DFT results

At the MACE-MPA-0+D3(BJ) (machine-learned potential) level, WSeS (space group Cm, No. 8) shows a shear modulus (VRH average) of 40.66 GPa, a Young's modulus (Voigt–Reuss–Hill average) of 99.57 GPa, a mixing enthalpy with respect to R3m WS2 and R3m WSe2 of 13.72 meV atom⁻¹ and a Poisson's ratio (Voigt–Reuss–Hill average) of 0.224.